DFT results

1. stannite-type Cu2CdSnS4, Ti on the Cd site (TiCd), 1-in-4 replacement: r²SCAN (remark: doubtful: the moment doesn't fit the electron count, so bands are partly filled on this k-mesh) total spin magnetic moment of the cell 0.654 μB, largest atomic spin magnetic moment 0.369 μB
2. Sc3Pt2Au [P4/mmm]: PBEsol DOS near E_F (about ±0.4 eV) 0.666 states/eV per atom
3. NbRhNi2 (001) surface [Pmmn], thickness t = 9.2 Å: LDA E_vac − E_F 4.9 eV
4. Zr2Mo2C3 [R3m], neutral Zr vacancy (VZr) (6-fold site), supercell size: 28 atoms, reference: pure elements: r²SCAN defect formation enthalpy ΔH_f 4.6 eV
5. Al7As6Sb [Cm], Zn substituting for Al (site 5 of 7), 1 in 21: HSE06 calculated widest band gap in the vicinity of the Fermi level 1.506 eV, calculated occupied-unoccupied gap 0.000 eV
6. CaPdPtGe2 [I-4m2], neutral Ca vacancy (VCa), supercell size: 25 atoms, reference: pure elements: optB88-vdW defect formation enthalpy ΔH_f 3.3 eV
7. SrIrCuZn (11-20) surface [R3m], thickness t = 6.4 Å: r²SCAN E_vac − E_F 3.5 eV
8. Ni6CuAl5 [Immm], Fe substituting for Ni (next to 6 Al, 2 Cu and 6 Ni), 8.33% Fe: PBEsol unit cell dimension a 3.996 Å, lattice parameter b 5.778 Å, lattice parameter c 12.00 Å, ⟨d_NN⟩ (dopant site, 14-fold coordination) 2.626 Å, relative change in volume per atom -0.068 %
9. HfNiAuAl [P-3m1], (10-10) surface, 3.7 Å film: PBEsol+DMFT maximum long-time d-shell magnetic moment in the paramagnetic phase 0.057 μB, largest equal-time local magnetic moment of any d shell 1.004 μB, effective mass enhancement 1.084
10. LaGa2Si2 [P-3m1]: r2SCAN+SOC DOS near E_F (about ±0.2 eV) 0.359 states/eV per atom
11. In4Al3P5Sb2 [Cm]: PBEsol ΔH_f -0.2 eV atom⁻¹
12. K2BrClF2 [Fmm2]: PET-MAD-S 1.6 (machine-learned potential) V/N 23 Å3/atom